r²SCAN run on beta-NiZn (Pm-3m) finished: mean net atomic charge of Ni from Bader analysis = -0.23 e, mean net atomic charge of Zn from Bader analysis = 0.23 e
r2SCAN+rVV10 run on zirconium silicon telluride (P4/nmm, tetragonal) finished: g(EF) = 0.21 per eV per atom
r2SCAN+rVV10 run on In1 Se1 Si1 (R-3m, rhombohedral) finished: shear elastic modulus = 22.0 GPa, elastic modulus (E) = 55.1 GPa, lateral contraction ratio ν = 0.25, ρ = 4.69 g/cm3, K = 33.6 GPa, universal anisotropy = 1.6
HSE06 run on S6 Ti1 Tl2 Y2 (C2/m, monoclinic) finished: computed minimum direct energy gap = 1.67 eV, computed Eg (with SOC) = 1.44 eV, computed minimum direct band gap with spin-orbit coupling = 1.64 eV
r²SCAN run on Ag5 O4 Sb1 (C2/m, monoclinic) finished: shear elastic modulus = 19.0 GPa, elastic modulus (E) = 53.8 GPa, lateral contraction ratio ν = 0.41, ρ = 8.49 g/cm3, K = 102 GPa, universal anisotropy = 8.4
r2SCAN+rVV10 run on Bi1 Pb2 Rb2 Sb1 (P3m1, trigonal) finished: V/N = 40.6 Å³/atom
r2SCAN+U run on Al1 Fe1 K1 Mg2 O12 Si3 (P1, triclinic) finished: maximum spin moment within an atomic sphere = 3.22 Bohr magnetons
r²SCAN run on Co2 Ir1 Ni1 Sc4 (R-3m, rhombohedral) finished: PDOS(EF) of scandium 3d orbitals per eV per atom of Sc = 0.31, PDOS(EF) of cobalt 3d orbitals per eV per atom of Co = 0.14, PDOS(EF) of nickel 3d orbitals per eV per atom of Ni = 0.14, PDOS(EF) of iridium 5d orbitals per eV per atom of Ir = 0.11